formula & symmetry & case & method & result \\
\hline
Zr2Pt3 & Immm & on the lattice of Nb2Pt3 & SCAN+rVV10 & calculated energy band gap 0.00 eV \\
La2SbSe & R-3m & - & DFT (r2SCAN) & volume 31.8 Å³/atom \\